First-principles data

formula, system, method, remark, result
HCOOH* dissociation into HCOO* + H* on the Mo(110) surface at an acac coverage of 2.3 nm⁻², "1.75 nm² cell, acac: acetylacetonate", optB88-vdW//rev-vdW-DF2, the same calculation in rev-vdW-DF2 missed its lab check on clean surfaces' barriers; the layer has a lower arrangement that the search missed; any barrier to entering the layer is left out, ETS − E(gas-phase reactant) -0.62 eV
the reaction BH3* → BH2* + H* on Ru(0001) precovered with 3.1 Me-amd per nm², "1.59 nm² cell, Me-amd: N,N'-dimethylacetamidinate", r²SCAN+rVV10//rev-vdW-DF2, the same calculation in rev-vdW-DF2 missed its lab check on clean surfaces' barriers; any barrier to entering the layer is left out, ETS − E(gas-phase reactant) -2.72 eV
reaction Ir(C2H4)2(Cp)* → Ir(C2H4)2* + (Cp)* on Ir(211) precovered with 7.7 NH per nm², in-plane cell area 1.82 nm², rev-vdW-DF2, this method missed its lab check on clean surfaces' barriers, "ETS − E(gas-phase reactant) -0.85 eV; transition-state energy relative to that on the clean surface, both referenced to the gas phase 4.05 eV"